First-principles data

Al2Te2BrI in Cm by r²SCAN+D3(BJ) → lattice constant a 15.49 Å, lattice constant b 4.108 Å, lattice constant c 7.334 Å
wurtzite GaAs in P63mc, Pt substituting for Ga, 6.25% Pt by r²SCAN → lattice constant a 3.972 Å, lattice constant c 6.639 Å, mean distance from the doped site to its 4 nearest neighbours 2.419 Å, change in volume per atom -0.170 %
FePd<sub>2</sub>Ni<sub>7</sub> in #10, Co-on-Pd substitution, 1-in-6 replacement by r²SCAN → lattice constant a 6.189 Å, lattice constant b 2.566 Å, lattice constant c 7.498 Å, mean distance from the doped site to its 12 nearest neighbours 2.535 Å, change in volume per atom -1.379 %
Cs<sub>2</sub>CO<sub>3</sub> in #14 by PBEsol → lattice constant a 6.113 Å, lattice constant b 10.32 Å, lattice constant c 8.001 Å
Rb5AgAs2 in R-3m, Se substituting for As, 1 in 8 by r²SCAN → lattice constant a 5.994 Å, lattice constant c 28.41 Å, mean distance from the doped site to its nearest neighbour 2.619 Å, change in volume per atom 1.529 %
C40 CrSi2 in P6222, Y substituting for Cr, 11.1% Y by r²SCAN → lattice constant a 4.499 Å, lattice constant c 6.367 Å, mean distance from the doped site to its 10 nearest neighbours 2.662 Å, change in volume per atom 6.972 %
Cu2HgSnS2Se2 in P1 by r²SCAN → lattice constant a 6.929 Å, lattice constant b 6.970 Å, lattice constant c 8.038 Å, density 6.043 g/cm³, mean distance to the nearest neighbour 2.381 Å, mean distance from Cu to its 4 nearest neighbours 2.373 Å
MnAu<sub>2</sub>Ag in #119, Pd-on-Ag substitution, 1-in-9 replacement by r²SCAN → lattice constant a 4.014 Å, lattice constant c 8.346 Å, mean distance from the doped site to its 12 nearest neighbours 2.851 Å, change in volume per atom -0.524 %
IrCo<sub>7</sub> in #225, Ni-on-Co substitution (next to 12 Co), 1-in-28 replacement by PBEsol → lattice constant a 7.053 Å, mean distance from the doped site to its 12 nearest neighbours 2.496 Å, change in volume per atom -0.021 %
Pb8SSe3Te4 in R-3m, Sb substituting for Se, 1 in 6 by r²SCAN → lattice constant a 8.937 Å, lattice constant c 22.05 Å, mean distance from the doped site to its 6 nearest neighbours 3.125 Å, change in volume per atom 0.288 %
ZB InP, Er-on-In substitution, 1-in-16 replacement by PBEsol → lattice constant a 5.902 Å, mean distance from the doped site to its 4 nearest neighbours 2.674 Å, change in volume per atom 1.233 %
Ca<sub>2</sub>S in #166 by r²SCAN → lattice constant a 3.989 Å, lattice constant c 39.32 Å
Mn2FeGaC in P2/m, N substituting for C, 1 in 6 by r²SCAN → lattice constant a 3.735 Å, lattice constant b 4.012 Å, lattice constant c 4.011 Å, mean distance from the doped site to its 6 nearest neighbours 1.964 Å, change in volume per atom 0.028 %
InGa4As5 in I-4m2 by r²SCAN → lattice constant a 4.066 Å, lattice constant c 28.84 Å
KCuS in #62, Pb-on-Cu substitution, 1-in-8 replacement by HSE06 → lattice constant a 10.75 Å, lattice constant b 5.375 Å, lattice constant c 6.473 Å, mean distance from the doped site to its 2 nearest neighbours 2.684 Å, change in volume per atom 2.802 %
Ag<sub>3</sub>PSe<sub>4</sub> in #218, Sn-on-P substitution, 1-in-4 replacement by r²SCAN → lattice constant a 7.299 Å, mean distance from the doped site to its 4 nearest neighbours 2.508 Å, change in volume per atom 1.672 %
Mg<sub>3</sub>Ir<sub>2</sub>RhGa<sub>3</sub> in #189 by r²SCAN → lattice constant a 7.250 Å, lattice constant c 3.056 Å, density 9.185 g/cm³, mean distance to the nearest neighbour 2.639 Å, shortest distance between two atoms 2.592 Å
Ti<sub>4</sub>SnSiN<sub>2</sub> in #187 by r²SCAN → lattice constant a 3.047 Å, lattice constant c 13.22 Å
Ta<sub>2</sub>CoAl<sub>3</sub> in #166 by r²SCAN → lattice constant a 5.061 Å, lattice constant c 11.79 Å
Nb<sub>2</sub>VCN<sub>2</sub> in #156, F-on-C substitution (6-fold site), 1-in-8 replacement by r²SCAN → lattice constant a 2.949 Å, lattice constant c 16.25 Å, mean distance from the doped site to its 6 nearest neighbours 2.306 Å, change in volume per atom 0.393 %
In6Te2Se3S in P3m1, Sn substituting for In (site 6 of 6), 1 in 18 by r²SCAN+D3(BJ) → lattice constant a 4.105 Å, lattice constant c 25.59 Å, mean distance from the doped site to its 4 nearest neighbours 2.870 Å, change in volume per atom 0.462 %
MgMnIn<sub>4</sub>S<sub>8</sub> in #160 by PBEsol (remark: not the ground state) → lattice constant a 7.610 Å, lattice constant c 18.37 Å
TiPd<sub>4</sub>Ni<sub>3</sub>Ge<sub>4</sub> in #111 by PBEsol → lattice constant a 5.115 Å, lattice constant c 6.411 Å, density 9.307 g/cm³, mean distance to the nearest neighbour 2.426 Å, shortest distance between two atoms 2.360 Å
hexagonal Ni<sub>3</sub>N, S-on-N substitution, 16.7% S-doped by r²SCAN → lattice constant a 4.673 Å, lattice constant c 4.238 Å, mean distance from the doped site to its 6 nearest neighbours 2.089 Å, change in volume per atom 4.389 %
Ta<sub>2</sub>Rh<sub>3</sub> in #43 by r²SCAN → lattice constant a 9.435 Å, lattice constant b 13.17 Å, lattice constant c 4.958 Å, density 14.46 g/cm³, mean distance to the nearest neighbour 2.603 Å, shortest distance between two atoms 2.599 Å
CaCuO<sub>2</sub> in #123, Bi-on-Ca substitution, 1-in-8 replacement by r²SCAN → lattice constant a 3.862 Å, lattice constant c 3.175 Å, mean distance from the doped site to its 8 nearest neighbours 2.496 Å, change in volume per atom 1.847 %
Hf<sub>2</sub>Zr<sub>3</sub>TiN<sub>6</sub> in #12, vanadium-on-Hf substitution, 1-in-6 replacement by r²SCAN → lattice constant a 5.507 Å, lattice constant b 9.547 Å, lattice constant c 5.523 Å, mean distance from the doped site to its 6 nearest neighbours 2.217 Å, change in volume per atom -0.939 %
Zr<sub>4</sub>InC<sub>2</sub>Se in #187, Hf-on-Zr substitution (site 2 of 2), 1-in-16 replacement by r²SCAN → lattice constant a 3.419 Å, lattice constant c 13.78 Å, mean distance from the doped site to its 3 nearest neighbours 2.286 Å, change in volume per atom -0.286 %
C15 TiCo<sub>2</sub>, Sb-on-Co substitution, 1-in-16 replacement by PBEsol → lattice constant a 6.639 Å, mean distance from the doped site to its 6 nearest neighbours 2.440 Å, change in volume per atom 3.981 %
WSi<sub>2</sub>C<sub>3</sub> in #156, Sn-on-C substitution (next to 1 Si and 3 W), 16.7% Sn-doped by r²SCAN → lattice constant a 3.077 Å, lattice constant c 9.129 Å, mean distance from the doped site to its 4 nearest neighbours 2.858 Å, change in volume per atom 11.44 %
Y<sub>3</sub>Ag<sub>2</sub>Al<sub>7</sub> in #12, Sn-on-Al substitution (6-fold site), 1-in-21 replacement by r²SCAN → lattice constant a 9.607 Å, lattice constant b 5.546 Å, lattice constant c 9.366 Å, mean distance from the doped site to its 6 nearest neighbours 2.832 Å, change in volume per atom 0.967 %
β′-LiNiPO<sub>4</sub> by r²SCAN → lattice constant a 5.360 Å, lattice constant b 8.110 Å, lattice constant c 6.101 Å